- orthorhombic CsK2LiCl4 (No. 65): HSE maximum zone-centre vibrational frequency of the computational cell 220.3 cm⁻¹
- cubic CaPb3F8 (No. 221): HSE maximum zone-centre vibrational frequency of the computational cell 349.1 cm⁻¹, energy relative to the composition-weighted average of CaF2 and PbF2 in their Fm-3m forms 14.39 meV atom⁻¹
- tetragonal YScNb2O8 (No. 82): GGA-PBEsol maximum zone-centre vibrational frequency of the computational cell 777.5 cm⁻¹
- NaLiAg2HfS4 (P-42m): r²SCAN+D3(BJ) maximum zone-centre vibrational frequency of the computational cell 461.0 cm⁻¹, energy relative to the composition-weighted average of NaAg3HfS4 and NaLi3HfS4 in their P-43m forms -6.985 meV atom⁻¹
- NaAgSeTe2 (C2/c): PET-OMat-S (machine-learned potential) maximum zone-centre vibrational frequency of the computational cell 178.1 cm⁻¹
- monoclinic ScInCl4Br2 (No. 5): HSE06+D3 maximum zone-centre vibrational frequency of the computational cell 314.9 cm⁻¹, energy relative to the composition-weighted average of ScCl2Br and InCl2Br in their C2/m forms 8.742 meV atom⁻¹
- Mo3WGe8 (Immm): PET-OMAD-S (machine-learned potential) maximum zone-centre vibrational frequency of the computational cell 252.9 cm⁻¹, energy relative to the composition-weighted average of WGe2 and MoGe2 in their I4/mmm forms -0.275 meV atom⁻¹
- trigonal MnNi2Pt9 (No. 164): r²SCAN (remark: doubtful: the result may have an error that comes from the set-up or the analysis) maximum zone-centre vibrational frequency of the computational cell 216.4 cm⁻¹
- Sn4AsI2Br3 (C2/m): HSE maximum zone-centre vibrational frequency of the computational cell 161.7 cm⁻¹, energy relative to the composition-weighted average of Sn4AsI5 and Sn4AsBr5 in their C2/m forms 4.339 meV atom⁻¹
- tetragonal SnGeS4 (No. 82): GGA-PBEsol maximum zone-centre vibrational frequency of the computational cell 401.1 cm⁻¹, energy relative to the composition-weighted average of GeS2 and SnS2 in their I-42d forms -4.525 meV atom⁻¹
- GaPGeS (P3m1): LDA maximum zone-centre vibrational frequency of the computational cell 384.2 cm⁻¹
- Sn4AsBr5 (C2/m): HSE maximum zone-centre vibrational frequency of the computational cell 168.1 cm⁻¹
- monoclinic Be2Hg4TeSe5 (No. 8): HSE maximum zone-centre vibrational frequency of the computational cell 487.0 cm⁻¹, energy relative to the composition-weighted average of BeHg2Te3 and BeHg2Se3 in their Cmc21 forms 10.77 meV atom⁻¹
- tetragonal Li2CdSnSe4 (No. 121): LDA maximum zone-centre vibrational frequency of the computational cell 401.9 cm⁻¹
- orthorhombic Cd4SSeTe2 (No. 38): optB88-vdW maximum zone-centre vibrational frequency of the computational cell 237.5 cm⁻¹
- triclinic Sr3Ca5Ru2N8 (No. 1): GGA-PBEsol (remark: doubtful: differences from other cells or methods may come from unequal k-meshes, smearings or other settings) maximum zone-centre vibrational frequency of the computational cell 703.5 cm⁻¹
- orthorhombic AlCoRhNi (No. 47): HSE (remark: doubtful) maximum zone-centre vibrational frequency of the computational cell 340.9 cm⁻¹
- hexagonal zinc sulphide (No. 180): r²SCAN+rVV10 maximum zone-centre vibrational frequency of the computational cell 338.9 cm⁻¹
- tetragonal Cs2NaAsBrCl5 (No. 107): r²SCAN maximum zone-centre vibrational frequency of the computational cell 262.1 cm⁻¹, energy relative to the composition-weighted average of Cs2NaAsBr6 and Cs2NaAsCl6 in their Fm-3m forms 3.427 meV atom⁻¹
- KNa2TlBr4 (P2/m): GGA-PBEsol maximum zone-centre vibrational frequency of the computational cell 159.2 cm⁻¹
- GdSiO (C2/m), -1% uniaxial strain along [11-20]: MACE-MPA-0 (machine-learned potential) maximum zone-centre vibrational frequency of the computational cell 477.7 cm⁻¹, strain energy per atom 0.890 meV atom⁻¹, σ_uniaxial (tensile > 0) -1.608 GPa
- Cs2Rb2AuI2Cl (P2/m): r²SCAN+D4 maximum zone-centre vibrational frequency of the computational cell 120.5 cm⁻¹
- cubic Si3GeC4 (No. 215): r²SCAN maximum zone-centre vibrational frequency of the computational cell 819.3 cm⁻¹, energy relative to the composition-weighted average of SiC and GeC in their F-43m forms 5.812 meV atom⁻¹
- cubic CaCd3F8 (No. 221): r²SCAN maximum zone-centre vibrational frequency of the computational cell 405.2 cm⁻¹, energy relative to the composition-weighted average of CaF2 and CdF2 in their Fm-3m forms 1.704 meV atom⁻¹